DFT results

- Nb₃Ga₄ (Immm): SevenNet-0 (machine-learned potential) formation energy from the elements -0.2 eV atom⁻¹
- SrAg₃ (Pnma): PBEsol formation energy from the elements -0.2 eV atom⁻¹
- WMoRe2Te8 (Imm2): LDA (remark: doubtful: it includes the strain energy of another functional's geometry) formation energy from the elements 0.1 eV atom⁻¹
- CuPtF₆ (P-31c): LDA (remark: doubtful: it includes the strain energy of another functional's geometry) formation energy from the elements -1.6 eV atom⁻¹
- TiSnPtTe₆ (Cm): r2SCAN+rVV10 formation energy from the elements -0.4 eV atom⁻¹
- TiRhAgAl (I-4m2): r2SCAN-L formation energy from the elements -0.3 eV atom⁻¹
- InGaP2 (Pmm2): r2SCAN formation energy from the elements 0.2 eV atom⁻¹
- TiSHCl (R3m): LDA (remark: doubtful: it includes the strain energy of another functional's geometry) formation energy from the elements -1.3 eV atom⁻¹
- C26H26Br2N2Se3 (P-1): r2SCAN+D3(BJ) (remark: doubtful: it includes the strain energy of another functional's geometry) formation energy from the elements 0.0 eV atom⁻¹
- YCuZnIn₂ (I4mm): OFR2 (remark: doubtful: it includes the strain energy of another functional's geometry) formation energy from the elements -0.3 eV atom⁻¹
- Rh₃CuAl₄ (Pmmm): MS-PBEl (remark: doubtful: it includes the strain energy of another functional's geometry) formation energy from the elements -0.9 eV atom⁻¹
- Hg₂AgSb (Amm2): MS-PBEl (remark: doubtful: it includes the strain energy of another functional's geometry) formation energy from the elements 0.1 eV atom⁻¹
- InAl₃N₃As (P3m1): HSE06 (remark: doubtful: it includes the strain energy of another functional's geometry) formation energy from the elements -0.6 eV atom⁻¹
- ZnPbHg₆Te₈ (Pm): PET-OMAD-S (machine-learned potential) formation energy from the elements -0.1 eV atom⁻¹
- LuScH₂Br₄ (P-62m): rev-vdW-DF2 formation energy from the elements -1.6 eV atom⁻¹
- LiH₃N₃C₃O₃Cl (R3m): LDA formation energy from the elements -1.1 eV atom⁻¹
- trichromium silicide (Cr₃Si) (Fm-3m): r2SCAN (remark: doubtful) formation energy from the elements -0.1 eV atom⁻¹; vs measured: Cr3Si (Pm-3n): formation enthalpy -30 kcal/mol (298 K)
- Bi₂In₂Sb₂Se₉ (C2/m): HSE06+D3(BJ) (remark: doubtful: it includes the strain energy of another functional's geometry) formation energy from the elements -0.4 eV atom⁻¹
- MgZn₅SeTe₅ (P3m1): LDA formation energy from the elements -0.4 eV atom⁻¹
- Mg₂CdTe₃ (I4/mmm): r2SCAN formation energy from the elements -0.8 eV atom⁻¹
- AgAuZnGeTe₄ (I-4): PET-OMAD-S (machine-learned potential) formation energy from the elements -0.1 eV atom⁻¹
- Cr₂PtPdNi₂ (P4/mmm): r2SCAN (remark: not the ground state; doubtful) formation energy from the elements 0.2 eV atom⁻¹
- In₃PAs₂ (P-3m1): PET-OMat-S (machine-learned potential) formation energy from the elements 0.0 eV atom⁻¹
- CdSnAsP (Ama2), C2 ordering, 58% unlike pairs: SG4 (remark: doubtful: it includes the strain energy of another functional's geometry) formation energy from the elements 0.0 eV atom⁻¹